Computed values

Task: estimate the r2SCAN result for a Ga vacancy with added 3 H near the interface of Si3N4 on the polar faces of Al0.25Ga0.75N (3.2 Å into the Al0.25Ga0.75N from interface 1, the metal face, (0001), of Al0.25Ga0.75N against Si3N4) (remark: one site in one model; the defect moves or rebonds away from this site; not checked against measurements).
Answer: energy to remove 3 H atoms to the free-atom limit, Fermi level at the top of the Al$_{0.25}$Ga$_{0.75}$N valence band 13.02 eV